Au2ZnF8 (space group C2/m, monoclinic) by HSE => calculated least direct gap 3.58 eV, calculated band gap with spin-orbit coupling 3.52 eV, calculated least direct gap with spin-orbit coupling 3.54 eV
PtBaCl4 (space group I-4m2, tetragonal) by HSE => calculated least direct gap 3.51 eV, calculated band gap with spin-orbit coupling 3.27 eV, calculated least direct gap with spin-orbit coupling 3.34 eV
Ga2InTe3 (space group C2/m, monoclinic) by r2SCAN+rVV10 => calculated least direct gap 1.26 eV, calculated band gap with spin-orbit coupling 1.20 eV
U2CeLi6N6 (space group P-3, trigonal) by HSE => calculated least direct gap 0.88 eV
HgLiKS2 (space group I-4m2, tetragonal) by HSE => calculated least direct gap 1.96 eV, calculated band gap with spin-orbit coupling 1.96 eV, calculated least direct gap with spin-orbit coupling 1.96 eV
InK2Cl3 (space group Pmmn, orthorhombic) by HSE => calculated least direct gap 3.83 eV, calculated band gap with spin-orbit coupling 3.79 eV
LiCl·H2O (space group Cmcm, orthorhombic) by HSE => calculated least direct gap 6.95 eV, calculated band gap with spin-orbit coupling 6.92 eV
NpY2N4 (space group Pbam, orthorhombic) by HSE => calculated least direct gap 2.63 eV
Ag2CsIBr2 (space group P21/m, monoclinic) by HSE => calculated least direct gap 3.13 eV, calculated band gap with spin-orbit coupling 2.98 eV, calculated least direct gap with spin-orbit coupling 2.98 eV
NbAmCu2Ra2O8 (space group P4/mmm, tetragonal) by HSE => calculated least direct gap 1.64 eV
Lu2Se3 (space group Fddd) by r2SCAN+rVV10 => calculated least direct gap 1.53 eV
RbYSeO3Cl2 (space group P-1, triclinic) by HSE => calculated least direct gap 6.03 eV, calculated band gap with spin-orbit coupling 5.93 eV
Sr2AgP (space group R-3m) by HSE => calculated least direct gap 1.08 eV, calculated band gap with spin-orbit coupling 0.98 eV
FeBaK2O4 (space group I-4, tetragonal) by HSE => calculated least direct gap 3.13 eV
Nb7LaO19 (space group P321, trigonal) by GW (G0W0 from r2SCAN) => calculated least direct gap 3.81 eV, quasiparticle weight at valence top 0.75, quasiparticle weight at conduction bottom 0.78, calculated band gap with spin-orbit coupling 3.64 eV, calculated least direct gap with spin-orbit coupling 3.81 eV
CsAgPuCl6 (space group P-31c) by HSE => calculated least direct gap 1.86 eV
GdYScSbO7 (space group Imma) by r²SCAN => calculated least direct gap 3.87 eV, calculated band gap with spin-orbit coupling 3.71 eV
CeSrRbCl6 (space group P-31c, trigonal) by r2SCAN+U => calculated least direct gap 2.17 eV
Mn7Sn(PO4)12 (space group P1) by HSE => calculated least direct gap 0.44 eV
KCm2NbO6 (space group C2/m) by HSE => calculated least direct gap 4.21 eV, calculated band gap with spin-orbit coupling 3.92 eV
LuSAt (space group Pmmn) by r2SCAN+rVV10 => calculated least direct gap 2.48 eV, calculated band gap with spin-orbit coupling 1.91 eV, calculated least direct gap with spin-orbit coupling 1.91 eV
CoBiLiF6 (space group P-31c, trigonal) by HSE => calculated least direct gap 5.06 eV, calculated band gap with spin-orbit coupling 4.54 eV
CaUS3 (space group Pnma) by r²SCAN => calculated least direct gap 0.40 eV, calculated band gap with spin-orbit coupling 0.08 eV
Pb2OICl (space group Cmme, orthorhombic) by r2SCAN+rVV10 => calculated least direct gap 2.56 eV, calculated band gap with spin-orbit coupling 1.91 eV
C11H12ClNO4S (space group P-1, triclinic) by r2SCAN+rVV10 => calculated least direct gap 3.01 eV
Tm2O3 (space group C2/m) by HSE (remark: 4f levels left out) => calculated least direct gap 5.95 eV; vs measured: Tm2O3 (Ia-3): band gap 5.4 eV
Fr2PtH2 (space group I4/mmm) by HSE => calculated least direct gap 2.07 eV, calculated band gap with spin-orbit coupling 1.79 eV, calculated least direct gap with spin-orbit coupling 1.81 eV
Am2O2I (space group C2/m, monoclinic) by HSE => calculated least direct gap 0.56 eV
SO2Cl2 (space group Fdd2, orthorhombic) by HSE => calculated least direct gap 5.52 eV, calculated band gap with spin-orbit coupling 5.52 eV
Ti2Mg2SrO7 (space group Imm2, orthorhombic) by HSE => calculated least direct gap 4.57 eV, calculated band gap with spin-orbit coupling 3.77 eV
PbY2CoO6 (space group P21/c) by r2SCAN+U => calculated least direct gap 1.78 eV, calculated band gap with spin-orbit coupling 1.79 eV
UCdBa2S5 (space group Cmc21, orthorhombic) by r2SCAN+rVV10 => calculated least direct gap 0.71 eV, calculated band gap with spin-orbit coupling 0.39 eV